Simulation summary

Formula & System & Method & Remark & Spontaneous polarization normal to (001) [μC/cm²] \\
\hline
BaTiO3 (bulk, tetragonal, P4mm) & at -0.6% biaxial strain in its (001) plane & r2SCAN+rVV10 & not checked against measurements & 37.4 \\